Simulation summary

According to PBEsol, ordered AlAs0.5P0.5 in P-4m2 has an excess enthalpy over a mechanical mixture of F-43m AlP and F-43m AlAs of 6.868 meV per atom.